DFT results

According to PBEsol, ordered Ba₀.₅Sr₀.₅TaO₃ (space group P4/mmm) (applied [001]–[110] shear of +1.2%) has a density of states within about 0.2 eV of the Fermi level of 0.237 states/eV per atom, an energy relative to the unstrained cell of 0.335 meV/atom and a shear stress of 0.702 GPa.
According to HSE12, Sn₄CGe₃ (space group P4̄m2) has a density of states within about 0.2 eV of the Fermi level of 0.019 states/eV per atom.
At the TM level, PbAuAs (space group P3m1) shows a density of states within about 0.2 eV of the Fermi level of 0.208 states/eV per atom.
According to PBEsol, palladium trifluoride (space group R3̄c) (applied [11̄00]–[112̄0] shear of +1.8%) has a density of states within about 0.2 eV of the Fermi level of 0.706 states/eV per atom, an energy relative to the unstrained cell of 0.206 meV/atom and a shear stress of 0.281 GPa.
At the r2SCAN level, Zn₂AuTa₃ (space group P4/mmm) shows a density of states within about 0.2 eV of the Fermi level of 0.452 states/eV per atom.
At the LDA level, Al₄TiIr₂ (space group R3̄m) shows a density of states within about 0.2 eV of the Fermi level of 0.352 states/eV per atom.
According to LDA, nickel germanide (space group P4/nmm) has a density of states within about 0.2 eV of the Fermi level of 0.326 states/eV per atom and a mean Fermi velocity of 5.907 10⁵ m/s.
At the LDA level, TiZrC (space group C2/m) shows a density of states within about 0.2 eV of the Fermi level of 0.642 states/eV per atom.
According to r²SCAN+rVV10, Sc₂CH₂ (space group P3̄m1) (under biaxial strain of +1% in the (0001) plane) has a density of states within about 0.2 eV of the Fermi level of 0.120 states/eV per atom, an energy relative to the unstrained cell of 1.959 meV/atom and a mean in-plane stress, positive in tension of 2.877 GPa.
According to GAM, AlCuPdIr (space group F4̄3m) has a density of states within about 0.2 eV of the Fermi level of 0.382 states/eV per atom, a mean Fermi velocity of 5.313 10⁵ m/s, a shear modulus (Hill average) of 90.15 GPa, a Young's modulus (Hill average) of 230.6 GPa, an elastic constant C11 of 241.4 GPa and an elastic constant C12 of 140.1 GPa.
According to PBEsol, LiTi₂Sb₃ (space group P4̄m2) (in the unit cell of Ti₂ZnSb₃) has a density of states within about 0.2 eV of the Fermi level of 0.750 states/eV per atom, a Drude plasma energy (mean over directions) of 2.592 eV, a Drude plasma energy (in the basal plane) of 2.805 eV, a Drude plasma energy (along c) of 2.103 eV, a resistivity times mean free path, ρλ (mean over directions) of 20.44 10⁻¹⁶ Ω m² and a resistivity times mean free path, ρλ (in the basal plane) of 18.82 10⁻¹⁶ Ω m².
At the WC level, CuGeP₂ (space group I4̄2d) shows a density of states within about 0.2 eV of the Fermi level of 0.489 states/eV per atom.
At the r2SCAN level, Ag₄Au (space group I4/m) (at 5 GPa) shows a density of states within about 0.2 eV of the Fermi level of 0.246 states/eV per atom.
At the LDA level, Ni₂Ru₂Mo (space group I4mm) (applied [001]–[110] shear of +3%) shows a density of states within about 0.2 eV of the Fermi level of 1.200 states/eV per atom.
According to PBEsol, ScHfCu2 (space group I4/mmm) has a density of states within about 0.2 eV of the Fermi level of 1.155 states/eV per atom, a mean Fermi velocity of 2.693 10⁵ m/s, a shear modulus (Hill average) of 39.45 GPa, a Young's modulus (Hill average) of 106.7 GPa, a Drude plasma energy (mean over directions) of 4.368 eV and a resistivity times mean free path, ρλ (mean over directions) of 9.412 10⁻¹⁶ Ω m².
At the PBEsol+SOC level, CoGaLa₂O₆ (space group R3̄) (in the unit cell of La₂InGaO₆) shows a density of states within about 0.2 eV of the Fermi level of 0.823 states/eV per atom, a largest spin moment on one atom of 2.567 μB and a largest orbital moment on one atom, in size of 0.203 μB.